DFT results

Formula  System  Theory  Remark  Result
amorphous hydrogenated silicon with 10 at.% hydrogen content (simulated as H12Si108)  reaction Si-Si + CH3OH → Si-OCH3 + H-Si of one molecule with one Si-Si bond, typical single bond, r = 2.29 Å, attacked Si (2 H, 2 Si), leaving Si (4 Si, at 101°, 103° and 132° to the bond)  rev-vdW-DF2 on r2SCAN+rVV10 geometries  barely checked against measurements; a learned potential made the glass; other bonds change too; some cells of the glass have a lower form; probably about 0.2 eV too low, to judge by coupled cluster on molecules; the highest of 2 saddles; the attacked bond doesn't fully break; a higher saddle may lie on the way  barrier height ΔE‡ relative to the infinitely separated molecule and glass 2.44 eV
amorphous InGaZnO_x (In/Ga/Zn molar ratio 1/4/1)  O atom (bonded to 2 Ga; 2.91 Å from the defect) at an O vacancy (charge 0; the missing O was bonded to 2 Ga and 1 Zn; nearest metals Ga at 1.5 Å, Ga at 1.6 Å, Zn at 2.7 Å, Ga at 3.0 Å and Ga at 3.5 Å)  LAK on r2SCAN geometries  such values missed their lab check; a learned potential made the glass  C_Q(¹⁷O) -4.59 MHz